Relaxed structures from a DFT study of Fe on Ag's site at the 1/2⟨110⟩ edge dislocation in Ag (Fm-3m)

They can include metastable forms and reference structures, such as a clean host or a free molecule. Learned potentials proposed many of the starting structures, and made any amorphous part.

The defect in the dipole's cell (Ag743Fe, net moment 2.9 μB), relaxed in PBEsol with the first 502 atoms held:
744
Lattice="44.7243 0 0 0.0742 28.0606 2.4825 0 0 9.93" pbc="T T T"
Ag 17.828 1.309 0.727
Ag 14.84 1.382 0.706
Ag 21.371 8.113 0.733
Ag 26.768 0.944 0.816
Ag 29.738 0.881 0.825
Ag 32.713 0.858 0.827
Ag 35.686 0.871 0.828
Ag 38.652 0.923 0.821
Ag 41.619 1.02 0.801
Ag 23.794 1.052 0.793
Ag 20.813 1.187 0.76
Ag 2.205 8.219 0.763
Ag 18.615 8.267 0.823
Ag 4.942 8.344 0.886
Ag 15.89 8.344 0.969
Ag 7.666 8.354 1.034
Ag 10.408 8.318 1.119
Ag 13.159 8.323 1.093
Ag 7.291 3.689 1.427
Ag 10.323 3.689 1.405
Ag 13.361 3.683 1.412
Ag 16.388 3.652 1.448
Ag 22.384 3.413 1.539
Ag 1.283 3.509 1.516
Ag 19.396 3.549 1.497
Ag 4.277 3.631 1.471
Ag 28.517 10.221 1.529
Ag 31.339 10.193 1.513
Ag 34.165 10.188 1.512
Ag 36.99 10.206 1.524
Ag 39.812 10.262 1.542
Ag 28.304 3.215 1.581
Ag 31.247 3.175 1.585
Ag 34.188 3.17 1.587
Ag 37.128 3.201 1.586
Ag 25.353 3.294 1.567
Ag 40.073 3.27 1.574
Ag 43.03 3.377 1.551
Ag 25.702 10.288 1.553
Ag 22.903 10.407 1.585
Ag 42.62 10.367 1.566
Ag 20.121 10.562 1.635
Ag 39.712 17.345 1.584
Ag 25.831 17.373 1.585
Ag 17.342 10.686 1.708
Ag 23.053 17.515 1.652
Ag 20.268 17.665 1.696
Ag 17.464 17.769 1.726
Ag 14.562 10.723 1.789
Ag 8.808 5.973 2.09
Ag 11.844 5.965 2.076
Ag 14.892 5.957 2.115
Ag 32.773 19.72 2.148
Ag 17.975 5.896 2.209
Ag 5.738 5.956 2.161
Ag 30.025 19.703 2.204
Ag 35.52 19.691 2.205
Ag 41.464 5.625 2.344
Ag 23.972 5.651 2.331
Ag 44.409 5.737 2.311
Ag 21.005 5.773 2.288
Ag 2.676 5.865 2.253
Ag 32.761 12.556 2.338
Ag 27.299 19.698 2.344
Ag 38.246 19.675 2.345
Ag 29.819 5.511 2.363
Ag 32.726 5.492 2.366
Ag 35.631 5.503 2.367
Ag 38.542 5.545 2.361
Ag 26.904 5.562 2.354
Ag 27.154 12.611 2.386
Ag 29.958 12.569 2.353
Ag 35.565 12.558 2.35
Ag 38.371 12.588 2.378
Ag 24.356 12.707 2.422
Ag 41.173 12.672 2.41
Ag 21.567 12.853 2.458
Ag 18.78 12.996 2.5
Ag 24.57 19.807 2.48
Ag 40.269 26.726 2.541
Ag 25.29 26.754 2.535
Ag 22.306 26.885 2.501
Ag 19.326 27.015 2.471
Ag 16.354 27.112 2.452
Ag 15.985 13.076 2.55
Ag 21.801 19.961 2.551
Ag 18.983 20.08 2.573
Ag 31.277 26.631 2.572
Ag 34.289 26.625 2.573
Ag 37.287 26.649 2.564
Ag 28.276 26.666 2.561
Ag 19.32 1.252 3.226
Ag 13.339 1.399 3.183
Ag 16.335 1.353 3.197
Ag 31.307 7.837 3.17
Ag 34.17 7.833 3.171
Ag 25.595 7.933 3.179
Ag 28.447 7.867 3.174
Ag 37.033 7.854 3.174
Ag 39.893 7.911 3.177
Ag 22.768 8.042 3.195
Ag 42.737 8.008 3.181
Ag 0.821 8.142 3.21
Ag 28.582 14.949 3.192
Ag 31.373 14.935 3.154
Ag 34.161 14.929 3.153
Ag 36.953 14.933 3.188
Ag 25.787 15.014 3.243
Ag 39.749 14.986 3.238
Ag 28.253 0.907 3.305
Ag 31.225 0.865 3.309
Ag 34.2 0.86 3.31
Ag 37.169 0.891 3.308
Ag 25.282 0.993 3.289
Ag 40.134 0.966 3.295
Ag 22.304 1.118 3.26
Ag 43.105 1.082 3.269
Ag 19.987 8.192 3.252
Ag 3.578 8.291 3.299
Ag 22.998 15.146 3.287
Ag 20.211 15.298 3.324
Ag 17.251 8.322 3.375
Ag 6.304 8.363 3.445
Ag 17.415 15.407 3.36
Ag 20.63 22.358 3.43
Ag 17.692 22.455 3.404
Ag 14.527 8.338 3.522
Ag 23.609 22.231 3.481
Ag 9.034 8.334 3.572
Ag 11.785 8.315 3.603
Ag 26.657 22.117 3.568
Ag 38.895 22.092 3.571
Ag 29.737 22.073 3.653
Ag 32.779 22.068 3.678
Ag 35.819 22.06 3.653
Ag 5.781 3.67 3.93
Ag 8.806 3.692 3.894
Ag 11.843 3.686 3.887
Ag 14.876 3.675 3.91
Ag 32.771 17.316 3.92
Ag 35.542 17.3 3.949
Ag 23.871 3.349 4.037
Ag 41.549 3.32 4.047
Ag 44.516 3.442 4.017
Ag 20.892 3.481 4.002
Ag 2.778 3.575 3.977
Ag 17.894 3.609 3.955
Ag 27.108 10.249 4.022
Ag 29.928 10.204 4.002
Ag 32.752 10.188 3.993
Ag 35.578 10.193 3.999
Ag 38.402 10.228 4.015
Ag 24.3 10.341 4.05
Ag 41.218 10.309 4.035
Ag 27.222 17.332 4.026
Ag 30.001 17.311 3.951
Ag 38.321 17.31 4.025
Ag 26.83 3.249 4.058
Ag 29.776 3.19 4.066
Ag 32.718 3.168 4.068
Ag 35.658 3.181 4.069
Ag 38.599 3.23 4.064
Ag 44.016 10.436 4.065
Ag 21.511 10.482 4.09
Ag 24.442 17.438 4.104
Ag 18.733 10.634 4.151
Ag 15.952 10.715 4.233
Ag 21.663 17.594 4.159
Ag 18.868 17.723 4.195
Ag 22.225 24.591 4.223
Ag 19.252 24.716 4.192
Ag 13.175 10.72 4.3
Ag 31.262 24.349 4.346
Ag 34.299 24.343 4.347
Ag 28.23 24.369 4.316
Ag 37.328 24.352 4.319
Ag 25.218 24.456 4.268
Ag 16.433 5.937 4.64
Ag 7.278 5.972 4.6
Ag 10.327 5.968 4.559
Ag 13.363 5.963 4.571
Ag 31.397 19.716 4.645
Ag 34.149 19.71 4.645
Ag 19.499 5.839 4.736
Ag 4.199 5.92 4.693
Ag 28.363 5.532 4.842
Ag 31.273 5.498 4.847
Ag 34.178 5.494 4.849
Ag 37.086 5.52 4.848
Ag 25.441 5.602 4.827
Ag 40.001 5.581 4.837
Ag 22.495 5.708 4.795
Ag 42.932 5.678 4.812
Ag 1.173 5.801 4.769
Ag 31.359 12.56 4.825
Ag 34.163 12.555 4.823
Ag 36.968 12.568 4.845
Ag 28.661 19.69 4.751
Ag 36.885 19.673 4.752
Ag 28.556 12.584 4.85
Ag 39.773 12.623 4.877
Ag 25.754 12.651 4.886
Ag 22.96 12.776 4.922
Ag 25.937 19.738 4.901
Ag 17.839 27.069 4.942
Ag 20.174 12.93 4.96
Ag 17.383 13.045 5.007
Ag 23.192 19.886 5.006
Ag 20.397 20.026 5.048
Ag 26.782 26.703 5.033
Ag 38.779 26.68 5.037
Ag 23.798 26.817 5.001
Ag 20.815 26.952 4.968
Ag 29.774 26.643 5.051
Ag 32.783 26.625 5.056
Ag 35.791 26.632 5.053
Ag 32.767 14.932 5.63
Ag 35.556 14.927 5.65
Ag 20.813 1.187 5.725
Ag 17.828 1.309 5.692
Ag 14.84 1.382 5.671
Ag 29.877 7.848 5.654
Ag 32.739 7.832 5.652
Ag 35.602 7.84 5.655
Ag 27.019 7.895 5.659
Ag 38.464 7.878 5.658
Ag 24.177 7.982 5.667
Ag 41.318 7.954 5.66
Ag 21.371 8.113 5.698
Ag 44.147 8.07 5.673
Ag 2.206 8.219 5.728
Ag 29.979 14.938 5.652
Ag 38.352 14.95 5.695
Ag 27.184 14.973 5.7
Ag 24.391 15.073 5.749
Ag 26.768 0.944 5.781
Ag 29.738 0.881 5.79
Ag 32.713 0.858 5.792
Ag 35.686 0.87 5.793
Ag 38.651 0.923 5.786
Ag 41.619 1.02 5.766
Ag 23.794 1.052 5.758
Ag 18.615 8.267 5.788
Ag 21.605 15.224 5.789
Ag 18.814 15.36 5.824
Ag 4.942 8.344 5.851
Ag 15.89 8.344 5.934
Ag 22.113 22.297 5.934
Ag 19.157 22.411 5.897
Ag 7.666 8.354 5.999
Ag 25.123 22.168 6.002
Ag 10.408 8.318 6.084
Ag 13.159 8.323 6.058
Ag 28.201 22.086 6.099
Ag 37.353 22.067 6.1
Ag 31.261 22.07 6.155
Ag 34.295 22.064 6.155
Ag 4.277 3.631 6.436
Ag 7.291 3.689 6.392
Ag 10.324 3.689 6.37
Ag 13.361 3.683 6.378
Ag 16.388 3.652 6.413
Ag 31.386 17.315 6.411
Ag 34.156 17.31 6.41
Ag 28.304 3.215 6.546
Ag 25.353 3.294 6.532
Ag 40.073 3.27 6.54
Ag 22.384 3.413 6.504
Ag 43.03 3.377 6.516
Ag 1.283 3.509 6.481
Ag 19.396 3.549 6.462
Ag 28.517 10.221 6.494
Ag 31.34 10.193 6.478
Ag 34.165 10.188 6.477
Ag 36.99 10.206 6.489
Ag 25.702 10.289 6.518
Ag 39.812 10.262 6.507
Ag 42.62 10.367 6.531
Ag 28.612 17.314 6.467
Ag 36.931 17.296 6.466
Ag 39.712 17.345 6.549
Ag 25.831 17.373 6.55
Ag 31.247 3.175 6.55
Ag 34.188 3.17 6.552
Ag 37.128 3.201 6.55
Ag 22.903 10.407 6.55
Ag 20.121 10.562 6.6
Ag 23.053 17.515 6.617
Ag 17.343 10.687 6.673
Ag 20.268 17.665 6.661
Ag 17.464 17.769 6.691
Ag 23.719 24.522 6.727
Ag 20.736 24.657 6.689
Ag 17.773 24.765 6.664
Ag 14.563 10.723 6.754
Ag 32.781 24.347 6.833
Ag 35.816 24.342 6.819
Ag 26.722 24.403 6.775
Ag 29.744 24.354 6.817
Ag 38.835 24.379 6.779
Ag 11.843 5.965 7.041
Ag 5.738 5.956 7.126
Ag 8.807 5.973 7.055
Ag 14.893 5.957 7.08
Ag 32.773 19.72 7.113
Ag 2.676 5.865 7.218
Ag 17.974 5.896 7.174
Ag 30.026 19.703 7.169
Ag 35.52 19.691 7.17
Ag 29.819 5.511 7.328
Ag 32.726 5.492 7.331
Ag 35.631 5.503 7.332
Ag 38.542 5.546 7.326
Ag 26.904 5.562 7.319
Ag 41.464 5.625 7.309
Ag 23.972 5.651 7.296
Ag 44.409 5.737 7.276
Ag 21.005 5.773 7.252
Ag 29.958 12.569 7.318
Ag 32.761 12.556 7.303
Ag 35.565 12.558 7.314
Ag 38.371 12.589 7.343
Ag 27.299 19.698 7.309
Ag 38.246 19.675 7.31
Ag 27.154 12.611 7.351
Ag 24.356 12.707 7.386
Ag 41.173 12.673 7.375
Ag 21.567 12.853 7.423
Ag 24.57 19.807 7.445
Ag 19.326 27.015 7.436
Ag 16.354 27.112 7.416
Ag 18.78 12.996 7.465
Ag 15.985 13.076 7.515
Ag 21.801 19.961 7.516
Ag 18.983 20.08 7.538
Ag 31.277 26.631 7.537
Ag 34.289 26.625 7.538
Ag 37.287 26.649 7.529
Ag 28.276 26.666 7.526
Ag 40.269 26.726 7.506
Ag 25.29 26.754 7.5
Ag 22.306 26.885 7.466
Ag 13.339 1.398 8.148
Ag 31.307 7.837 8.135
Ag 34.17 7.833 8.136
Ag 25.595 7.933 8.144
Ag 28.447 7.867 8.139
Ag 37.033 7.854 8.139
Ag 39.893 7.911 8.141
Ag 42.737 8.008 8.146
Ag 31.374 14.934 8.119
Ag 34.161 14.929 8.118
Ag 22.304 1.118 8.225
Ag 43.105 1.082 8.234
Ag 19.32 1.252 8.191
Ag 16.335 1.353 8.162
Ag 22.768 8.043 8.16
Ag 0.821 8.142 8.175
Ag 19.987 8.192 8.217
Ag 28.582 14.949 8.157
Ag 36.954 14.932 8.153
Ag 25.787 15.014 8.208
Ag 39.749 14.986 8.203
Ag 28.253 0.907 8.27
Ag 31.225 0.865 8.274
Ag 34.2 0.86 8.275
Ag 37.169 0.891 8.273
Ag 25.282 0.993 8.254
Ag 40.134 0.966 8.26
Ag 3.578 8.291 8.264
Ag 17.251 8.322 8.34
Ag 22.998 15.146 8.252
Ag 20.211 15.298 8.289
Ag 17.414 15.407 8.325
Ag 6.304 8.363 8.41
Ag 23.609 22.231 8.445
Ag 20.63 22.358 8.395
Ag 17.692 22.455 8.369
Ag 9.034 8.333 8.537
Ag 14.527 8.338 8.487
Ag 26.657 22.117 8.533
Ag 38.895 22.092 8.536
Ag 11.785 8.315 8.568
Ag 29.736 22.073 8.618
Ag 32.778 22.068 8.644
Ag 35.819 22.06 8.618
Ag 2.778 3.575 8.942
Ag 17.894 3.609 8.92
Ag 5.782 3.67 8.895
Ag 8.805 3.692 8.86
Ag 11.843 3.686 8.852
Ag 14.877 3.675 8.874
Ag 30 17.311 8.915
Ag 32.771 17.316 8.884
Ag 35.542 17.3 8.913
Ag 26.83 3.249 9.023
Ag 29.776 3.19 9.031
Ag 32.718 3.168 9.033
Ag 35.658 3.181 9.034
Ag 38.599 3.23 9.029
Ag 23.871 3.349 9.002
Ag 41.55 3.319 9.012
Ag 44.516 3.442 8.982
Ag 20.893 3.481 8.967
Ag 27.108 10.249 8.987
Ag 29.928 10.204 8.967
Ag 32.752 10.188 8.958
Ag 35.578 10.193 8.964
Ag 38.402 10.228 8.98
Ag 24.3 10.341 9.015
Ag 41.218 10.309 9
Ag 44.016 10.436 9.03
Ag 27.222 17.332 8.99
Ag 38.321 17.309 8.989
Ag 21.51 10.483 9.055
Ag 18.732 10.634 9.116
Ag 24.442 17.438 9.068
Ag 21.663 17.594 9.123
Ag 15.952 10.715 9.198
Ag 18.868 17.723 9.159
Ag 25.218 24.456 9.233
Ag 22.225 24.591 9.188
Ag 19.252 24.716 9.157
Ag 13.175 10.721 9.265
Ag 31.262 24.349 9.311
Ag 34.3 24.343 9.312
Ag 28.231 24.369 9.281
Ag 37.328 24.352 9.284
Ag 10.328 5.968 9.524
Ag 13.363 5.963 9.535
Ag 16.434 5.937 9.606
Ag 7.278 5.973 9.566
Ag 31.397 19.716 9.609
Ag 34.149 19.71 9.609
Ag 1.173 5.801 9.734
Ag 19.5 5.839 9.701
Ag 4.199 5.92 9.658
Ag 28.661 19.69 9.715
Ag 36.885 19.673 9.716
Ag 28.363 5.532 9.807
Ag 31.273 5.498 9.812
Ag 34.178 5.494 9.814
Ag 37.086 5.52 9.813
Ag 25.441 5.602 9.792
Ag 40.001 5.581 9.802
Ag 22.495 5.708 9.76
Ag 42.932 5.678 9.777
Ag 28.556 12.584 9.816
Ag 31.36 12.56 9.79
Ag 34.163 12.555 9.788
Ag 36.968 12.568 9.81
Ag 39.773 12.623 9.842
Ag 25.754 12.651 9.851
Ag 22.961 12.776 9.887
Ag 20.174 12.93 9.925
Ag 25.937 19.739 9.865
Ag 20.815 26.952 9.932
Ag 17.839 27.069 9.906
Ag 17.383 13.045 9.972
Ag 23.192 19.886 9.97
Ag 20.397 20.026 10.012
Ag 29.774 26.643 10.015
Ag 32.783 26.625 10.02
Ag 35.791 26.632 10.017
Ag 26.782 26.703 9.997
Ag 38.779 26.68 10.001
Ag 23.798 26.817 9.965
Ag 29.877 7.848 10.619
Ag 32.739 7.832 10.617
Ag 35.602 7.84 10.62
Ag 27.019 7.895 10.624
Ag 38.464 7.878 10.623
Ag 24.177 7.982 10.632
Ag 41.318 7.954 10.625
Ag 44.147 8.07 10.638
Ag 29.979 14.938 10.616
Ag 32.767 14.932 10.595
Ag 35.557 14.928 10.613
Ag 38.352 14.95 10.66
Ag 27.184 14.973 10.664
Ag 24.391 15.073 10.713
Ag 21.605 15.224 10.753
Ag 18.814 15.36 10.788
Ag 22.113 22.297 10.898
Ag 19.158 22.411 10.861
Ag 25.123 22.168 10.966
Ag 28.2 22.085 11.064
Ag 31.261 22.07 11.119
Ag 34.295 22.064 11.119
Ag 37.354 22.067 11.065
Ag 28.612 17.314 11.432
Ag 31.387 17.315 11.375
Ag 34.156 17.31 11.374
Ag 36.93 17.296 11.43
Ag 17.773 24.765 11.628
Ag 26.722 24.403 11.739
Ag 38.835 24.379 11.743
Ag 23.719 24.522 11.691
Ag 20.736 24.657 11.653
Ag 32.781 24.346 11.797
Ag 35.816 24.342 11.783
Ag 29.744 24.354 11.781
Ag 2.852 1.276 0.74
Ag 5.831 1.369 0.714
Ag 8.822 1.404 0.701
Ag 11.833 1.406 0.699
Ag 44.595 1.148 0.772
Ag 0.684 10.512 1.604
Ag 3.463 10.661 1.665
Ag 6.243 10.736 1.746
Ag 42.491 17.479 1.653
Ag 0.552 17.631 1.697
Ag 3.351 17.746 1.723
Ag 14.645 17.824 1.749
Ag 6.17 17.853 1.715
Ag 9.019 10.732 1.815
Ag 11.79 10.717 1.831
Ag 8.998 17.842 1.757
Ag 11.82 17.845 1.76
Ag 43.965 12.809 2.443
Ag 7.436 27.147 2.448
Ag 10.405 27.173 2.444
Ag 13.381 27.161 2.445
Ag 2.026 12.96 2.48
Ag 4.818 13.072 2.523
Ag 40.98 19.774 2.481
Ag 4.71 20.141 2.546
Ag 43.252 26.847 2.509
Ag 1.506 26.978 2.478
Ag 4.475 27.083 2.458
Ag 7.613 13.111 2.572
Ag 10.404 13.104 2.603
Ag 13.192 13.099 2.594
Ag 43.752 19.925 2.554
Ag 1.851 20.051 2.57
Ag 7.528 20.188 2.55
Ag 10.401 20.201 2.58
Ag 13.268 20.192 2.583
Ag 16.132 20.155 2.579
Ag 1.361 1.216 3.239
Ag 4.341 1.329 3.21
Ag 7.324 1.393 3.19
Ag 10.327 1.41 3.181
Ag 42.54 15.107 3.282
Ag 0.603 15.261 3.318
Ag 3.395 15.386 3.348
Ag 6.198 15.467 3.373
Ag 9.003 15.479 3.406
Ag 11.806 15.477 3.414
Ag 14.611 15.46 3.394
Ag 0.203 22.323 3.433
Ag 3.144 22.425 3.405
Ag 6.052 22.502 3.403
Ag 8.95 22.53 3.387
Ag 11.86 22.537 3.387
Ag 14.771 22.513 3.391
Ag 41.945 22.197 3.484
Ag 2.074 10.591 4.115
Ag 41.103 17.405 4.104
Ag 4.853 10.71 4.187
Ag 43.883 17.557 4.161
Ag 1.952 17.696 4.195
Ag 4.762 17.795 4.204
Ag 7.581 17.84 4.222
Ag 10.406 17.848 4.244
Ag 13.232 17.837 4.239
Ag 16.055 17.801 4.221
Ag 43.332 24.554 4.229
Ag 1.581 24.681 4.196
Ag 4.531 24.781 4.184
Ag 7.471 24.841 4.175
Ag 16.296 24.804 4.174
Ag 10.408 24.862 4.166
Ag 13.35 24.851 4.168
Ag 7.633 10.739 4.268
Ag 10.405 10.721 4.314
Ag 40.339 24.426 4.272
Ag 42.571 12.736 4.909
Ag 0.634 12.887 4.943
Ag 39.611 19.711 4.901
Ag 5.955 27.126 4.935
Ag 14.868 27.142 4.929
Ag 8.921 27.169 4.929
Ag 11.893 27.171 4.927
Ag 3.422 13.023 4.984
Ag 6.216 13.097 5.031
Ag 42.359 19.851 5.009
Ag 41.76 26.783 5.007
Ag 44.742 26.914 4.975
Ag 2.989 27.039 4.951
Ag 9.009 13.108 5.075
Ag 11.797 13.103 5.086
Ag 14.587 13.092 5.057
Ag 0.433 19.993 5.051
Ag 3.271 20.101 5.058
Ag 17.559 20.122 5.059
Ag 6.118 20.168 5.061
Ag 8.97 20.198 5.065
Ag 11.835 20.2 5.067
Ag 14.701 20.178 5.064
Ag 44.595 1.149 5.737
Ag 2.852 1.276 5.706
Ag 5.831 1.368 5.68
Ag 8.822 1.405 5.667
Ag 11.834 1.407 5.664
Ag 41.147 15.039 5.744
Ag 43.934 15.184 5.783
Ag 1.999 15.331 5.818
Ag 4.797 15.433 5.842
Ag 16.013 15.44 5.861
Ag 7.6 15.476 5.874
Ag 10.404 15.481 5.898
Ag 13.208 15.472 5.89
Ag 43.442 22.262 5.938
Ag 1.673 22.38 5.899
Ag 4.597 22.465 5.891
Ag 7.505 22.518 5.883
Ag 10.409 22.54 5.868
Ag 13.316 22.53 5.871
Ag 16.23 22.489 5.878
Ag 40.43 22.137 6.005
Ag 0.685 10.513 6.569
Ag 3.463 10.661 6.631
Ag 42.493 17.479 6.618
Ag 6.243 10.736 6.712
Ag 0.555 17.632 6.664
Ag 3.36 17.753 6.687
Ag 6.171 17.817 6.697
Ag 8.989 17.849 6.722
Ag 11.817 17.846 6.727
Ag 14.644 17.824 6.714
Ag 41.837 24.488 6.732
Ag 0.096 24.621 6.694
Ag 3.055 24.738 6.671
Ag 6.002 24.81 6.662
Ag 14.823 24.833 6.653
Ag 8.942 24.858 6.653
Ag 11.88 24.862 6.651
Ag 9.019 10.732 6.78
Ag 11.79 10.718 6.796
Ag 43.965 12.81 7.408
Ag 2.027 12.961 7.445
Ag 40.98 19.774 7.447
Ag 1.504 26.981 7.446
Ag 4.474 27.084 7.424
Ag 7.436 27.149 7.413
Ag 10.408 27.176 7.411
Ag 13.382 27.162 7.41
Ag 4.819 13.074 7.489
Ag 7.613 13.112 7.538
Ag 43.752 19.926 7.519
Ag 1.85 20.053 7.543
Ag 13.268 20.193 7.548
Ag 16.131 20.155 7.544
Ag 43.251 26.848 7.473
Ag 10.403 13.105 7.569
Ag 13.191 13.1 7.559
Ag 4.707 20.139 7.571
Ag 7.527 20.187 7.576
Ag 10.401 20.203 7.553
Ag 10.325 1.408 8.146
Ag 1.362 1.214 8.203
Ag 4.342 1.328 8.174
Ag 7.324 1.392 8.154
Ag 42.542 15.108 8.247
Ag 0.605 15.262 8.284
Ag 3.4 15.395 8.314
Ag 6.198 15.47 8.345
Ag 9 15.488 8.373
Ag 11.805 15.479 8.38
Ag 14.61 15.461 8.36
Ag 41.945 22.197 8.449
Ag 0.2 22.324 8.4
Ag 3.132 22.431 8.372
Ag 6.053 22.467 8.384
Ag 8.962 22.537 8.353
Ag 11.862 22.539 8.353
Ag 14.772 22.514 8.356
Ag 2.074 10.591 9.08
Ag 41.104 17.405 9.069
Ag 43.886 17.559 9.126
Ag 4.534 24.772 9.145
Ag 7.469 24.831 9.137
Ag 16.297 24.804 9.139
Ag 10.411 24.865 9.135
Ag 13.352 24.852 9.133
Ag 4.853 10.712 9.152
Ag 7.632 10.741 9.233
Ag 1.959 17.7 9.159
Ag 4.777 17.824 9.186
Ag 13.229 17.838 9.205
Ag 16.054 17.802 9.186
Ag 7.567 17.868 9.203
Ag 10.4 17.851 9.208
Ag 40.338 24.426 9.237
Ag 43.329 24.555 9.194
Ag 1.577 24.684 9.165
Ag 10.404 10.723 9.279
Ag 42.57 12.736 9.873
Ag 0.633 12.886 9.908
Ag 3.422 13.027 9.948
Ag 39.611 19.71 9.866
Ag 44.74 26.916 9.941
Ag 2.992 27.034 9.915
Ag 5.955 27.121 9.899
Ag 14.869 27.142 9.894
Ag 8.918 27.163 9.894
Ag 11.895 27.173 9.893
Ag 6.216 13.102 9.997
Ag 9.008 13.112 10.04
Ag 14.588 13.092 10.022
Ag 42.36 19.851 9.974
Ag 0.437 19.994 10.016
Ag 3.302 20.101 10.023
Ag 17.56 20.123 10.024
Fe 6.117 20.165 10.024
Ag 8.939 20.197 10.03
Ag 11.832 20.2 10.032
Ag 14.701 20.178 10.029
Ag 41.76 26.783 9.972
Ag 11.797 13.101 10.051
Ag 41.146 15.039 10.708
Ag 43.933 15.183 10.748
Ag 1.997 15.329 10.78
Ag 4.797 15.441 10.809
Ag 16.013 15.439 10.825
Ag 7.599 15.484 10.84
Ag 4.619 22.439 10.836
Ag 7.483 22.486 10.829
Ag 10.402 22.536 10.835
Ag 13.313 22.529 10.836
Ag 16.229 22.488 10.843
Ag 10.405 15.479 10.86
Ag 13.209 15.471 10.855
Ag 43.444 22.261 10.902
Ag 1.68 22.377 10.865
Ag 40.43 22.137 10.97
Ag 3.064 24.729 11.632
Ag 6.002 24.807 11.621
Ag 8.934 24.848 11.615
Ag 14.822 24.832 11.618
Ag 11.878 24.86 11.615
Ag 41.838 24.487 11.697
Ag 0.097 24.62 11.659
